Simulation summary

compound	space group	method	formation energy [eV/atom]
CuZn₂GaSe₄ (copper zinc gallium selenide)	I4̄	r2SCAN	-0.71